First-principles data

We ran r²SCAN+rVV10 with HSE06 band edges on Pbam Y4C5(010) on C2/c Y2GeO5(20-1) (remark: this method failed a lab check: a barrier's change between two metals on one substrate) and found that its ΦBn is 1.06 eV and its ΦBp is 4.80 eV.